| compound | system | functional | remark | Cl 2p3/2 BE (vs. E$_F$, one-point calibration to experiment) [eV] |
|---|---|---|---|---|
| clean Si-Co-Si trilayer-terminated CoSi$_2$(111) | Cl atom (bonded to W) of intact adsorbed WOCl4, adsorbate coverage of 0.91 per nm² | RPBE ΔSCF on r2SCAN+rVV10 geometries | its lab check passed, but had no case like this; partly dissociated, with a bond stretched by over 18%; at best metastable, as a reacted form is lower; a charge-transfer final state, so the main line may lie higher | 198.13 |